First-principles data

compound	symmetry	method	result
Nb4W	R-3m	GGA-PBEsol	lowest Γ-point phonon frequency excluding acoustic modes (imaginary reported as negative) 144.8 cm^-1
CuPdPO	P4/nmm	r²SCAN	enthalpy of formation -0.35 eV atom⁻¹